Calculated properties

* BaAg2SnSe4 in I222: r2SCAN+rVV10 and r2SCAN elastic constant (C11) 87.0 GPa, elastic constant (C12) 38.8 GPa, elastic constant (C13) 27.6 GPa, elastic constant (C22) 46.8 GPa, elastic constant (C23) 23.0 GPa, elastic constant (C33) 46.3 GPa